DFT results

According to DFT (r2SCAN), rock salt BiY has a net moment of 0.0 μB/atom.